Simulation summary

Ti$_4$Ta$_3$VN$_4$ (space group I4mm); GGA-PBEsol (remark: doubtful: the cell and its end members may not have kept one structure); mixing energy relative to TiVN and TiTaN in the P4/nmm structure 49.20 meV per atom